Crystal & Space group & Case & Theory & Remark & Result \\
\hline
isolated system of one neutral arsenic atom and one neutral bismuth atom & - & lowest electronic state found, spin-unrestricted & scalar-relativistic Hartree-Fock & unlike r2SCAN's & net number of unpaired spins (0.5 Å apart) 4; net number of unpaired spins (0.6 Å apart) 4 \\
Ru & P63/mmc & Li on Ru's site & PBEsol + defect scattering theory & - & residual resistivity in the dilute limit (averaged over directions) 6.40 μΩ cm per at.% \\
low-density amorphous InGaZnO₄ (5.53 g/cm³) & - & In atom (bonded to 6 O; to 5 O without the defect; 2.50 Å from the defect) at interstitial H (charge -1; as a hydroxyl; nearest metals In at 2.5 Å, Ga at 2.5 Å, Ga at 2.6 Å, Zn at 2.6 Å and In at 3.1 Å) & r2SCAN & such values missed their lab check, which had only other elements; a learned potential made the glass; metals trap two of the electrons, and in HSE06 such forms are almost never as stable as charge +1; includes a lasting rearrangement of the glass & quadrupole coupling C_Q of ¹¹⁵In 175 MHz; field-gradient asymmetry η 0.42 \\
dissociative electron attachment to gas-phase Ga(SiH₃)₃ forming SiH₃⁻ and Ga(SiH₃)₂ & - & - & r²SCAN-D4//ωB97X-D3(BJ) & not checked against measurements & thermochemical threshold energy at 0 K 1.39 eV \\